First-principles data

r2SCANh gives wolframite-type InVO4 (space group P2/c) a calculated least direct gap of 2.83 eV, a density of 5.85 g/cm³ and an energy above competing phases of 65 meV/atom. Measurements on InVO4 (phase not stated) find a density of 4.61 g/cm³ (crystalline phase).
r2SCAN predicts that orthorhombic GeMo2N4 (space group Pmn2_1) has a density of 7.04 g/cm³, an energy above competing phases of 59 meV/atom, a cohesive energy of 5.27 eV/atom and a states at Fermi level of 0.20 per eV per atom.
r2SCAN+U predicts that monoclinic CaNiMoO4(O2) (space group Pc) has a formation energy of -1.99 eV per atom.
r2SCAN gives monoclinic Cr5Sn (space group C2/m) a volume of 15.2 Å³ per atom.